Computed values

## As on Ga's site with added H near the interface of Al2O3 on cation-terminated In0.5Ga0.5As(001), depth 9.3 Å in In<sub>0.5</sub>Ga<sub>0.5</sub>As from interface 2, between its lower cation-terminated (001) face and Al<sub>2</sub>O<sub>3</sub>
TASK results
remark: one site in one model; a metastable level in HSE06; the same calculation in HSE06 missed its lab check
thermodynamic charge transition level ε(0/-1) referenced to the In<sub>0.5</sub>Ga<sub>0.5</sub>As valence band maximum: 0.65 eV